| compound | symmetry | case | method | remark | result |
|---|---|---|---|---|---|
| CmO2 | Fm-3m | - | LDA+U | - | maximum atom-resolved spin moment 6.340 μ_B |
| Cs2ZnSi | Cmcm, orthorhombic | V_Si[0], vs. pure elements, 32 atoms/cell | DFT-LDA | doubtful: it includes the strain energy of another functional's geometry | defect formation enthalpy ΔH_f 1.54 eV |
| YNbO4 | I41/amd, tetragonal | - | LAK | doubtful: it includes the strain energy of another functional's geometry | heat of formation -3.33 eV/atom |
| MgCu2 | P63/mmc, hexagonal | - | GAM | - | density of states within about 0.4 eV of the Fermi energy 0.359 states/eV per atom |
| NaAgIn2Te4 | I-4 | neutral Na vacancy, 32-atom cell | r2SCAN meta-GGA | - | average nearest-neighbor outward relaxation at the defect site -0.268 Å; maximum atomic displacement in the host lattice 0.278 Å |
| NbFeIrAl | F-43m, cubic | V_Nb[0], supercell of 32 atoms | r2SCAN meta-GGA | - | density of states within about 0.4 eV of the Fermi energy 0.479 states/eV per atom; spin polarisation near the Fermi level 20.43 %; net spin magnetic moment per cell 11.53 μ_B; maximum atom-resolved spin moment 2.538 μ_B |
| BaCuO2 | P3121, trigonal | - | MACE-MPA-0 (machine-learned potential) | - | mean atomic volume 16.8 Å³/atom |
| Mg2Cr2O7 (110) | C2/m, monoclinic | 14.8 Å slab | PBEsol+DMFT | - | maximum long-time d-shell magnetic moment in the paramagnetic phase 1.864 μ_B; largest instantaneous d-electron local moment 2.291 μ_B |
| Sr3YZn4 | P4/mmm | (110) surface, 13.2 Å film | r2SCAN meta-GGA | - | surface energy 0.69 J/m² |
| Pb5S3Se2 (110) | C2/m, monoclinic | 8.0 Å slab | r2SCAN meta-GGA | - | conduction band minimum below the vacuum level 3.49 eV |
| Pd6Pt2ZnCd3 | I4mm, tetragonal | - | HSEsol | - | calculated E_g 0.00 eV |
| W2Co3CuNi2 | C2 | - | r2SCAN meta-GGA | - | mean atomic volume 11.8 Å³/atom |
| BaO6Cl2 | Fdd2, orthorhombic | F_O (site 2 of 3), site fraction 1/24 | HSE06 hybrid DFT | - | calculated largest E_g near the Fermi energy 3.790 eV; calculated highest occupied to lowest unoccupied eigenvalue gap 2.818 eV; net spin magnetic moment per cell 1 μ_B; maximum atom-resolved spin moment 0.236 μ_B |
| NbW3Mo (010) | Fmm2, orthorhombic | 4.5 Å slab | rev-vdW-DF2 | - | work function φ 4.88 eV |
| SrAg2GaGe | I4mm | Pb substituting for Ag, 1 in 10 | DFT (PBEsol) | - | density of states within about 0.4 eV of the Fermi energy 0.368 states/eV per atom |
| MgTi3O6 | R-3 | (11-20) surface, 7.7 Å film | SevenNet-l3i5 (machine-learned potential) | - | surface energy 1.12 J/m² |
| Ga2Al2P3As | Pm | neutral Ga-on-Al antisite (next to 2 As and 2 P), 32-atom cell, from the pure elements | DFT (PBEsol) | - | defect formation enthalpy ΔH_f 0.29 eV |
| ZrTiN2 | P-3m1, trigonal | - | PET-MAD-S 1.6 (machine-learned potential) | - | mean atomic volume 10.8 Å³/atom |
| HgP2 (001) | P43212, tetragonal | 14.7 Å slab | r²SCAN+SOC | doubtful: it includes the strain energy of another functional's geometry | surface energy 0.40 J/m² |
| TiHg2Cd | P4/mmm, tetragonal | V_Hg[0], supercell of 32 atoms | DFT (PBEsol) | - | density of states within about 0.4 eV of the Fermi energy 0.878 states/eV per atom; spin polarisation near the Fermi level -0.47 %; net spin magnetic moment per cell 5.687 μ_B; maximum atom-resolved spin moment 0.593 μ_B |
| AlB2-type ZrB2 | P6/mmm, hexagonal | Cu_Zr, 12.5% Cu-doped | r2SCAN meta-GGA | - | density of states within about 0.4 eV of the Fermi energy 0.158 states/eV per atom |
| WIr3 | Pmmn | (100) surface, 8.7 Å film | BEEF-vdW | doubtful: it includes the strain energy of another functional's geometry | surface energy 2.67 J/m² |
| scheelite-type ScVO4 (001) | - | 10.5 Å slab | DFT (PBEsol) | - | surface energy 0.62 J/m² |
| Ti8AlSb2 (110) | C2/m, monoclinic | 11.8 Å slab | HSE06 hybrid DFT | - | calculated E_g 0.00 eV |
| BaCa2Au2 | Cmc21, orthorhombic | V_Au[0] (7-fold site), vs. pure elements, 30 atoms/cell | MS2 | doubtful: it includes the strain energy of another functional's geometry | defect formation enthalpy ΔH_f 1.28 eV |
| Ti4CO (110) | I41md, tetragonal | 4.9 Å slab | SOGGA | doubtful: it includes the strain energy of another functional's geometry | surface energy 2.90 J/m² |
| Ti4NbGa3 (100) | I4/mcm, tetragonal | 10.1 Å slab | r2SCAN meta-GGA | - | mean nearest-neighbour (NN) spacing 2.621 Å; distance between the top and bottom atomic planes of the slab 9.187 Å; minimum nearest-neighbour distance 2.522 Å |
| Hf3RhS6 (11-20) | R-3, rhombohedral | 9.1 Å slab | r²SCAN+SOC | doubtful: it includes the strain energy of another functional's geometry | surface energy 0.72 J/m² |
| Fe3AlGe (10-11) | R-3m, rhombohedral | 16.8 Å slab | DFT (PBEsol) | - | calculated E_g 0.00 eV |
| RbSb | P212121, orthorhombic | Sn_Sb (7-fold site), site fraction 1/16 | r²SCAN+rVV10 | - | calculated highest occupied to lowest unoccupied eigenvalue gap 0.315 eV |
| ZrTiO4 | P-421m | (100) surface, 9.4 Å film | DFT-LDA | - | conduction band minimum below the vacuum level 4.81 eV |
| Bi2S2Se | Immm, orthorhombic | - | TM | - | average electron effective mass 0.18 m₀ |